Simulation summary

Task: estimate the GGA-PBEsol result for Co at the Σ9 (114)[1-10] symmetric tilt grain boundary in fcc Ir (substituting for Ir, 3.19 solute atoms per nm²) (remark: a lower structure may exist).
Answer: magnetic moment of the Co solute 1.21 Bohr magnetons